W$_2$MoTaN$_4$ in P3m1, (11$\bar{2}$0) facet, 5.8 Å thick / r2SCAN meta-GGA / work function 4.10 eV
FePtNi$_6$ in Fm$\bar{3}$m / DFT (PBEsol) / density of states within about 0.4 eV of the Fermi level 1.158 states/eV per atom / spin polarisation near the Fermi level -55.97 % / shear modulus (Hill average) 105.7 GPa / Young's modulus (Hill average) 275.4 GPa / highest zone-centre vibration of the computed cell 300.5 cm⁻¹ / largest spin moment on one atom 2.969 μB
Pd$_3$Cu in I4/mmm / DFT (PBEsol) / volume 13.9 Å³ per atom
SrCu$_2$As$_2$ in I4/mmm, As$_\text{Cu}^{0}$, 25-atom host supercell / DFT-LDA / density of states within about 0.4 eV of the Fermi level 0.316 states/eV per atom